Simulation summary

Formula  Symmetry  System  Method  Remark  Result
LaBiFe2O6  R32  at 7.5 GPa  LAK  -  D(E) averaged from about 0.2 eV below to about 0.2 eV above EF 0.269 states/eV per atom; spin polarization P close to the Fermi level -29.80 %; maximum spin magnetic moment on a single atom 3.922 Bohr magnetons
HfTa3C2P2  P3m1  -  GGA-PBE  -  D(E) averaged from about 0.2 eV below to about 0.2 eV above EF 0.657 states/eV per atom
InGa2AuSb4  Pmm2  -  r²SCAN  doubtful  D(E) averaged from about 0.2 eV below to about 0.2 eV above EF 0.376 states/eV per atom
InAlAsSb  Pmm2  at 2 GPa  vdW-DF-cx  -  D(E) averaged from about 0.2 eV below to about 0.2 eV above EF 0.399 states/eV per atom
Mo4TiN5  R-3m  -  GGA-PBE  -  D(E) averaged from about 0.2 eV below to about 0.2 eV above EF 0.606 states/eV per atom
NdFeSi  P4/nmm  -1.5% biaxial strain in the (001) plane  GGA-PBE  -  D(E) averaged from about 0.2 eV below to about 0.2 eV above EF 1.751 states/eV per atom; spin polarization P close to the Fermi level 53.30 %; maximum spin magnetic moment on a single atom 3.065 Bohr magnetons; E_strain 5.643 meV/atom; average in-plane stress (tensile positive) -3.040 GPa
PdPt3Ge2Si2  Pm  -  GGA-PBE  -  D(E) averaged from about 0.2 eV below to about 0.2 eV above EF 0.254 states/eV per atom
RuNi6Al  P4/mmm  +1.6% uniaxial strain along [110]  GGA-PBEsol  -  D(E) averaged from about 0.2 eV below to about 0.2 eV above EF 1.198 states/eV per atom; spin polarization P close to the Fermi level -14.26 %; maximum spin magnetic moment on a single atom 1.052 Bohr magnetons
TiCoGe  P-62m  -  GGA-PBEsol  -  D(E) averaged from about 0.2 eV below to about 0.2 eV above EF 0.802 states/eV per atom; spin polarization P close to the Fermi level 6.55 %; maximum spin magnetic moment on a single atom 0.141 Bohr magnetons
WVSeTe3  P3m1  +1.2% biaxial strain in the (0001) plane  r²SCAN  doubtful  D(E) averaged from about 0.2 eV below to about 0.2 eV above EF 0.080 states/eV per atom; spin polarization P close to the Fermi level -8.47 %
Pd3AgCuIn  P-6m2  at 2.5 GPa  vdW-DF  -  D(E) averaged from about 0.2 eV below to about 0.2 eV above EF 0.371 states/eV per atom
Ru2FeNi  C2/m  -  GGA-PBE  -  D(E) averaged from about 0.2 eV below to about 0.2 eV above EF 1.159 states/eV per atom; average vF 3.500 10⁵ m/s; spin polarization P close to the Fermi level -3.69 %; maximum spin magnetic moment on a single atom 2.047 Bohr magnetons